Q: What does r2SCAN+rVV10//PBE0-D3(BJ) give for the gas-phase reaction AlH(CH3)Br → Al(CH3)Br + H (remark: not checked against measurements)?
A: The ΔH_rxn at 298 K is 331.9 kJ/mol.

Task: estimate the r2SCAN-D4//PBE0-D3(BJ) result for the gas-phase reaction cyclo[C(CH(CH3)2)CH2CH2CH(CH3)CH2CH] → cyclo[C(CHCH3)CH2CH2CH(CH3)CH2CH] + CH3.
Answer: ΔH_rxn at 298 K 267.7 kJ/mol

Q: What does ωB97M-V/SMD//B3LYP-D4 give for the oxidative attack of aqueous peroxyacetic acid on the Si–Ge bond of the Si(OSiH3)(GeH3)2-GeH3 cluster used to model SiGe below its native oxide (3 additional explicit water molecules, 1 M etchant, single-step oxidation) (remark: this method missed its lab check)?
A: The electronic energy of the entrance-channel complex relative to the separated-reactant asymptote is -39.5 kJ/mol, the electronic energy of the transition state relative to the separated reactants (Si-O forms, Ge-O forms, Si-Ge breaks, O-O breaks and H transfer) is 37.5 kJ/mol and the electronic energy of the product complex relative to the isolated reactants is -498.2 kJ/mol.

Q: What does HSE06 hybrid DFT give for interstitial Pt (Pt_i) in low quartz (SiO2) (charge -1, spin 1/2, about C1 symmetry, nucleus: O with 2 Si at 1.61 Å, 2.81 Å from the atom with the most spin) (remark: this charge is never the stable one)?
A: The isotropic hyperfine interaction with the oxygen-17 nucleus is -9.19 MHz, the axial component of the ¹⁷O hyperfine tensor, (A∥ − A_iso)/2 is -1.27 MHz, the e²qQ/h for ¹⁷O is -5.80 MHz, the η_Q is 0.06, the integrated spin magnetization in the atom's Voronoi volume is 0.014 electrons and the atomic s spin population ρ_s (PAW sphere) is 0.001 electrons.

Q: What does rev-vdW-DF2 give for (CH3)2NNH2/Ni(111)?
A: The shortest interfacial N–Ni bond, adsorbate N to surface Ni is 1.99 Å, the r(C–N) within the adsorbate is 1.48 Å and the intramolecular N–N bond length of the adsorbed species is 1.49 Å.

Task: estimate the LAK on r2SCAN geometries result for a Zn atom (bonded to 5 O; 3.52 Å from the defect) at an O vacancy holding one H (charge +1; as H on metal; the missing O was bonded to 3 In and 1 Zn; nearest metals Zn at 1.9 Å, In at 2.1 Å, In at 2.5 Å, In at 2.6 Å and Zn at 3.5 Å) in amorphous In-Ga-Zn-O (In:Ga:Zn = 2:1:1) (remark: such values missed their lab check; a learned potential made the glass; the sign means little, as η is near 1).
Answer: ⁶⁷Zn quadrupolar coupling constant C_Q 8.1 MHz

Q: What does PBEsol on HSE06 geometries give for the model's only O atom bonded to three Zr in the amorphous Hf0.5Zr0.5O2 in a stack of Hf0.5Zr0.5O2/SiO2 gate stack on Si(001) (remark: atoms' shifts narrowly missed their lab check; one small model of the interface; includes this model's interface dipole)?
A: The initial-state O 1s binding-energy shift (relative to the mean line inside the amorphous SiO2 on the channel's upper face) is 0.02 eV.

Q: What does r2SCAN meta-GGA give for an O atom (bonded to 1 In, 1 Ga and 2 Zn; 3.14 Å from the defect) at an O vacancy (charge 0; the missing O was bonded to 1 Ga and 2 Zn; nearest metals Zn at 1.5 Å, Ga at 1.7 Å, Zn at 1.9 Å, Zn at 3.2 Å and Zn at 3.5 Å) in amorphous InGaZnO4 (cooled at 3 K/ps) (remark: not checked against measurements; a learned potential made the glass; with the core hole its sign may differ)?
A: The initial-state contribution to the O 1s binding energy shift from the average over O atoms in the defect-free film is 0.58 eV and the ΔE_B(O 1s, initial state) with respect to the same site in the defect-free cell is -0.06 eV.

Q: What does RPBE at r2SCAN's lattice give for the C–C complex (C_O–C_O) in baddeleyite-type HfO2 (charge -2, at a 4-fold site of O and a 3-fold site of O, C1 symmetry, local vibrational mode: the highest of 2, mainly a stretch of C-C) (remark: its lab check passed, but had no case like this)?
A: The vibrational frequency in the harmonic approximation is 966 cm⁻¹.

Task: estimate the ωB97X-D3(BJ) result for gaseous SiFCl2Br⁺ (doublet, cation of: bromodichlorofluorosilane).
Answer: Br-Si-F bond angle 108 °, Cl–Si–Cl angle 118 °, minimum Cl-Si-F angle 113 ° and max. bond angle Cl-Si-F 116 °

Task: estimate the TASK on r2SCAN+rVV10 geometries result for a shorted capacitor of wurtzite Al0.67Sc0.33N (0001) between Al(111) electrodes (8 cation planes thick, ordered alloy with zigzag chains of the rarer cation, fcc Al strained to fit the film, abrupt single-domain model, with 1 N removed and 1 O added for each outermost cation at its top interface, polarized away from the top interface) (remark: not checked against measurements; an electrode reconstructed in the reference capacitor).
Answer: top-interface CBO shift from the stoichiometric-interface value -0.31 eV

Q: What does BEEF-vdW on rescaled rev-vdW-DF2 geometries give for outward diffusion of C at the Si-terminated Mo3Si(110) surface (1.5 C atoms/nm², from its most stable site up to 2.15 Å deep to that on the surface) (remark: not checked against measurements)?
A: The overall ΔE‡ (no ZPE correction) is 0.55 eV.

Q: What does ωB97M-V//r2SCAN+rVV10 give for the reaction H2(g) + Cl* → H* + HCl(g) (exchange with a surface group; the two bonds swap partners) at a surface Si atom on strained Si(001)-2x1:Cl (+3.0% in-plane, negative for compression) (2.51 nm² surface cell) (remark: not checked against measurements)?
A: The activation barrier relative to the adsorbed state is 1.96 eV, the ΔE‡ measured from the infinitely separated reactants is 1.92 eV and the reverse barrier from the adsorbed products is 1.32 eV.

Q: What does PBE0-D3(BJ)//ωB97X-D3(BJ) give for the gas-phase dissociation MgCpBr → MgCp + Br (remark: not checked against measurements)?
A: The bond strength (BDE, 0 K) is 4.19 eV.

Task: estimate the DD-PBE0 result for interstitial molecular N2 in amorphous indium gallium oxide (In:Ga = 2:1) (E_F = E_C, N2 gas reference) (remark: a learned potential made the glass; not checked against measurements; without dispersion).
Answer: site-to-site standard deviation of the formation energy E_f in the 0 charge state (sites beside voids) 0.63 eV

Q: What does optB88-vdW//rev-vdW-DF2 give for the MoO2(NH3)(ad) → MoO(NH2)(OH)(ad) step on the Mo/N termination of β-Mo2N(001) (remark: the same calculation in rev-vdW-DF2 missed its lab check)?
A: The energy barrier for the surface reaction from the adsorbed initial state is 1.13 eV.

Q: What does r2SCAN+rVV10//rev-vdW-DF2 give for the reaction SiCl4* → SiCl3* + Cl* on Si-terminated tetragonal WSi2(112) (remark: the same calculation in rev-vdW-DF2 missed its lab check; the saddle is mainly another motion than the bond's breaking)?
A: The energy barrier for the surface reaction from the adsorbed initial state is 0.55 eV and the transition-state level on the energy profile, with the gas-phase reactant as zero is 0.12 eV.

Q: What does RPBE on r2SCAN geometries give for Ir_Ti substitutional defect in amorphous Ti38B25N37 (sample mean, one value per site) (remark: not checked against measurements; a learned potential made the glass; some hops differ from the host atom's; sites were chosen for an easy hop of the host's atom)?
A: The solute–vacancy binding energy for an adjacent Ti vacancy (positive = attraction) is -0.17 eV and the vacancy-mechanism activation energy referenced to Ti self-diffusion, ΔE_m − E_b with E_b positive for attraction is 0.80 eV.

Task: estimate the RPBE + Boltzmann transport with electron-phonon scattering result for Ag2ScAl (space group Fm-3m, No. 225) (remark: the same calculation in r2SCAN missed its lab check on Hall coefficients for a constant mean free path).
Answer: ordinary Hall coefficient R_0 in the weak-field limit at 295 K (negative for electron-like carriers) 0.710 ×10⁻¹⁰ m³/C and phonon-limited μ_H(295 K) 3.6 cm² V⁻¹ s⁻¹

Task: estimate the RPBE result for a magnesium adatom on copper (100) (remark: the same calculation in r2SCAN+rVV10 missed its lab check on barriers).
Answer: minimum activation energy for surface diffusion by hopping 0.249 eV

Q: What does r2SCAN+rVV10 give for the (31-40) 180° domain wall in wurtzite ZnO (kinked IDB*, kink spacing 3½ cells, migrating by kink motion, -4% biaxial strain perpendicular to the polar axis)?
A: The avg. Zn bond length, mid-domain is 1.943 Å, the mean bond length d_av of Zn in the domain-wall layer is 1.937 Å and the average Zn bond length in the activated state for wall propagation is 1.934 Å.

Q: What does DFT (PBEsol) give for the band of the antisymmetric C-H stretch of CH3 bonded to Si (2 modes per cell) at the reacting site after the step SiH3CH3(g) → SiH2CH3* + H* (at two bonded surface atoms (bare Ge and bare Ge)) on otherwise hydrogen-terminated Ge(110) surface (cell area 1.4 nm²) (remark: the product may have lower forms)?
A: The average length of the stretching bonds is 1.103 Å.

Q: What does CCSD(T)//ωB97X-D3(BJ) give for the gas-phase dissociation AlMe2(PH3) → AlMe2 + PH3 (remark: not checked against measurements)?
A: The bond strength (BDE, 0 K) is 0.40 eV.

Q: What does ωB97X-D3(BJ) give for gaseous Fe(PF3) (name: (trifluorophosphine)iron) (remark: a ground state's spin is unsure)?
A: The zero point energy (ZPE) is 0.265 eV, the minimum harmonic frequency ω_min is 101 cm⁻¹ and the highest harmonic frequency ω_max is 888 cm⁻¹.